HSE06 on r2SCAN geometries predicts that an O atom (bonded to 2 Ga and 1 Zn; to 1 In, 2 Ga and 1 Zn without the defect; 3.20 Å from the defect) at an O vacancy with one H 2.6 Å away (charge -1; as H on metal; the missing O was bonded to 2 In and 1 Zn; the metals nearest to the vacant site are In at 1.5 Å, In at 1.9 Å, Zn at 3.3 Å, Zn at 3.4 Å and Zn at 3.5 Å) in amorphous InGaZnO4 of low density (5.53 g/cm³) (remark: such values missed their lab check; a learned potential made the glass; the structure isn't a minimum in HSE06; metals trap two of the electrons, and in HSE06 such forms are almost never as stable as charge +1) has a ¹⁷O quadrupolar coupling constant C_Q of 3.76 MHz. r2SCAN gives tungsten at the coincidence-lattice interface of iridium (111) with the nitrogen-terminated (111) face of TiN (one impurity atom per 1.02 nm², near-coincidence match of 16:13 surface cells, in-plane rotation 13.9°, misfit accommodated by straining TiN 0.8% and 0.8%) (remark: not checked against measurements; an idealized interface, with no sites tried inside the TiN) a ΔE_seg^s, bulk Ir substitutional site → Ir fracture surface (negative if segregation is favored) of -0.70 eV. r2SCAN + T-matrix and Boltzmann transport predicts that Ni on Ga's site in beta-Ga2O3 (C2/m) (octahedral Ga site, charge +1, no free-carrier scattering, 1e20 defects/cm³) (remark: this method missed its lab check on dopants that give free carriers; the defect's scattering is probably a little low; the change in the bonds probably reaches beyond the atoms calculated) has an average rate of phonon scattering by defects at 1.5 THz from bond-stiffness changes alone of 0.66 ns⁻¹, an average rate of phonon scattering by defects at 2 THz from bond-stiffness changes alone of 2.4 ns⁻¹, an average rate of phonon scattering by defects at 3 THz from bond-stiffness changes alone of 9.5 ns⁻¹, an average rate of phonon scattering by defects at 4 THz from bond-stiffness changes alone of 33 ns⁻¹ and an average rate of phonon scattering by defects at 6 THz from bond-stiffness changes alone of 57 ns⁻¹. HSE06 gives O-site vacancy in 1:2 Sn:Zn amorphous oxide (cation atomic ratio) (mean of 4 O sites, each with 2 Sn + 2 Zn nearest neighbours, EF = CBM, against ½O2) (remark: a learned potential made the glass; not checked against measurements) an energy of formation for charge state +2 of 2.99 eV. optB88-vdW//rev-vdW-DF2 predicts that the reaction CH3CH2I* → CH2CH2I* + H* on Mo(110) precovered with 4.5 N(CH3)2 per nm² (1.12 nm² cell) (remark: the same calculation in rev-vdW-DF2 missed its lab check on clean surfaces' barriers; the layer rearranges into a higher form than its reference, and a lower one may exist; a lower path, on which other bonds change too, may exist; a reactant or product has no intact minimum) has an ETS − E(gas-phase reactant) of 0.34 eV. HSE06-D3(BJ)//r2SCAN+rVV10 predicts that the reaction Al-N-H* + Si2Cl6 → Al-N-Si(SiCl3)Cl2* + HCl (next cycle's ligand exchange; following N-H* + AlMe3 → N-AlMe2* + CH4 and then N-AlMe2* + NH3 → N-AlMe(NH2)* + CH4 and then N-AlMe(NH2)* + NH3 → N-Al(NH2)2* + CH4; the grafted Al is bonded to one N and two NH2 of the surface; SiCl3 = trichlorosilyl) on β-Si3N4(0001) (NH2: 6.0/nm², NH: 6.0/nm²) (simulation cell of area 1.50 nm²) (remark: not checked against measurements) has an E(pre-reaction complex) − E(surface) − E(gas-phase reactant) of -1.88 eV, an E(separated products) − E(separated reactants) of -0.61 eV, a reaction energy from separated reactants to separated products at the most favorable site found of -1.11 eV, an E(adsorbed products before desorption) − E(separated reactants) of -1.63 eV and an energy change on desorption of the product molecule (adsorbed → gas) of 1.01 eV. r2SCAN+rVV10 gives an oxygen vacancy close to the interface between SiO2 and the polar faces of 4H-SiC (model 4) (3.3 Å into the amorphous SiO2 from interface 1, the Si face, (0001), of 4H-SiC against SiO2, total charge 0, reaction: Si-Si + a free H atom → Si• + H-Si, or a bridge of H) (remark: one path at one site in one model; may include a change elsewhere in the stack; a doubtful saddle; no saddle lies above both ends; not checked against measurements) a TS energy vs. the neutral site alone plus a free H atom of -0.16 eV. r2SCAN+rVV10 predicts that a neutral Sc atom on Al's site in Al-adatom-stabilized clean AlN(0001)-(2×2) surface (surface supercell of 1.00 nm²) (remark: this method missed its lab check; includes a rearrangement of the surface) has a ΔE_seg from layer 5 to an adatom position (negative values favour segregation) of 0.64 eV. r2SCAN on HSE06 geometries gives Si-site Mo (Mo(Si)) in β-SiC (3C polytype, charge 0, spin 1, about Td symmetry, nucleus: Si with 4 C at 1.89 Å, 4.36 Å from the atom with the most spin, mean of 6 alike) (remark: the isotropic part lacks core polarization) an isotropic HFCC of ²⁹Si of -1.07 MHz and a ²⁹Si anisotropic HFCC A_aniso (A∥ = A_iso + 2A_aniso) of -0.18 MHz. PBEsol on r2SCAN geometries predicts that dissolved Pd in Ti (P63/mmc) (remark: the same calculation in r2SCAN missed its lab check; this route is in doubt) has an activation energy for interstitial diffusion at equilibrium, referenced to the most stable site of 2.46 eV. rev-vdW-DF2//r2SCAN+rVV10 gives the reaction O(surface) + F2(g) → 2 F(surface) + 1/2 O2(g) on TiO2-terminated tetragonal SrTiO3 (001), bare before modification, with 2.5 O/nm² substituted by 2 F each (cell area 1.21 nm²) (remark: not checked against measurements) a cumulative average reaction energy up to this coverage, starting from zero of -5.29 eV. r2SCAN ΔSCF on r2SCAN+rVV10 geometries gives a surface Hf atom (bonded to 4 O and 2 F, and to Cl of the adsorbate; 1.1 Å below the adsorbate-free surface's top heavy atom) beside intact adsorbed ZrCl4 on HfO2(001) (monoclinic, fluorinated, bridging F: 7.6 nm⁻²) (coverage = 0.95/nm2) (remark: its lab check passed, but had no case like this; one of several forms of this termination; the surface is metastable, as it has a lower form; less sure for a transition metal in a compound) a Hf 4f7/2 core-level shift with respect to the substrate line of 0.45 eV, an initial-state term of ΔEB(Hf 4f7/2) relative to the substrate line of 0.30 eV and a Hf 4f7/2 core-level shift from the substrate line (final-state part only) of 0.15 eV.